DFT results

We ran DFT-HSE06 on substitutional nitrogen (N_O) with additional hydrogen near the a-Al2O3/a-InGaZnO4 heterointerface (within non-crystalline InGaZnO4, 6.5 Å from interface no. 1) (remark: one site in one model; a metastable level; the glass itself may hold the carrier; the passivant doesn't stay bonded at the defect; includes a wider rearrangement of the stack; an unsure charge correction; this method missed its lab check) and found that its transition level above valence band of amorphous InGaZnO4 (+4/+3) is 1.93 eV.

We ran TASK on N-on-O substitutional defect near the amorphous SiO2/amorphous InGaZnO4 heterointerface (layer: amorphous InGaZnO4, distance from interface 1: 6.5 Å, bonded atoms: 1 Ga + 1 In + 1 Zn) (remark: one site in one model; includes a wider rearrangement of the stack; not converged with the cell's size; an unsure charge correction; the same calculation in HSE06 missed its lab check) and found that its transition level above valence band of amorphous InGaZnO4 (+4/-1) is 1.26 eV.